r2SCAN predicts that BaSbO3 in C2/m (+0.75% strain applied along the [001] axis) (remark: doubtful) has a CBM effective mass of 0.27 m_e.